Formula; Space group; Theory; Result
Zn5Se4S; R3m; r2SCAN meta-GGA; "main component V_zz of the EFG tensor at S -1.75 ×10²¹ V/m²; (V_xx − V_yy)/V_zz at the S site 0.00; S quadrupolar coupling magnitude 2.93 MHz; highest-frequency S NQR line 1.47 MHz"
MgIr2O6; P42/mnm, no. 136; r2SCAN meta-GGA; "main component V_zz of the EFG tensor at Mg 1.00 ×10²¹ V/m²; (V_xx − V_yy)/V_zz at the Mg site 0.09; Mg quadrupolar coupling magnitude 4.79 MHz; highest-frequency Mg NQR line 1.43 MHz"
Pb(SeH)Br; C2/m, no. 12; r²SCAN+rVV10; "main component V_zz of the EFG tensor at Se 26.0 ×10²¹ V/m²; (V_xx − V_yy)/V_zz at the Se site 0.11; main component V_zz of the EFG tensor at Br 13.3 ×10²¹ V/m²; (V_xx − V_yy)/V_zz at the Br site 0.00; Br quadrupolar coupling magnitude 99.3 MHz; highest-frequency Br NQR line 49.6 MHz"
LaIrPdGa2; P4/nmm, no. 129; r2SCAN meta-GGA; "main component V_zz of the EFG tensor at La 4.39 ×10²¹ V/m²; (V_xx − V_yy)/V_zz at the La site 0.00; La quadrupolar coupling magnitude 21.9 MHz; highest-frequency La NQR line 4.69 MHz; main component V_zz of the EFG tensor at Pd 9.94 ×10²¹ V/m²; (V_xx − V_yy)/V_zz at the Pd site 0.00"
TlMoH2Br8; P-1, no. 2; r²SCAN+U+rVV10; "main component V_zz of the EFG tensor at H 1.59 ×10²¹ V/m²; (V_xx − V_yy)/V_zz at the H site 0.03; H quadrupolar coupling magnitude 0.110 MHz; highest-frequency H NQR line 0.083 MHz"
Cs3CuMn2Cl9; C2/m, no. 12; r²SCAN+U+rVV10; "main component V_zz of the EFG tensor at Cu -14.1 ×10²¹ V/m²; (V_xx − V_yy)/V_zz at the Cu site 0.01; Cu quadrupolar coupling magnitude 74.8 MHz; highest-frequency Cu NQR line 37.4 MHz; main component V_zz of the EFG tensor at Mn -2.00 ×10²¹ V/m²; (V_xx − V_yy)/V_zz at the Mn site 0.07"
PbSO4; Pnma, no. 62; r2SCAN meta-GGA; "main component V_zz of the EFG tensor at Pb -2.74 ×10²¹ V/m²; (V_xx − V_yy)/V_zz at the Pb site 0.40; main component V_zz of the EFG tensor at S 1.24 ×10²¹ V/m²; (V_xx − V_yy)/V_zz at the S site 0.88; S quadrupolar coupling magnitude 2.09 MHz; highest-frequency S NQR line 1.17 MHz"
U4Tc7Ge6; Im-3m, no. 229; r2SCAN meta-GGA; "main component V_zz of the EFG tensor at Ge 0.80 ×10²¹ V/m²; (V_xx − V_yy)/V_zz at the Ge site 0.00; Ge quadrupolar coupling magnitude 3.81 MHz; highest-frequency Ge NQR line 0.634 MHz"